Simulation summary

With the study of a defect (r2SCAN, against HSE06's band edges), we obtain for Cl in an interstitial position in calcium tungstate (I4_1/a, No. 88) an energy of formation of the defect with the Fermi energy at the gap centre, in the growth limit that favours it of 4.14 eV and a formation energy of interstitial Cl at mid-gap, referenced to elemental Cl of 2.94 eV.

Calculations on H in an interstitial position in CuGaGe2P4 (Pc, No. 7) with the study of a defect (r2SCAN+rVV10, against HSE06's band edges) yield an energy of formation of the defect with the Fermi energy at the gap centre, in the growth limit that favours it of 1.88 eV.

With the study of a defect (r2SCAN, against HSE06's band edges), we obtain for H in an interstitial position in zinc aluminum telluride (Pnma, No. 62) an energy of formation of the defect with the Fermi energy at the gap centre, in the growth limit that favours it of 1.52 eV.

With the study of a defect (r2SCAN, against HSE06's band edges), we obtain for interstitial H in ScTiRh2SbTe (P-4m2) an energy of formation of the defect with the Fermi energy at the gap centre, in the growth limit that favours it of 1.74 eV.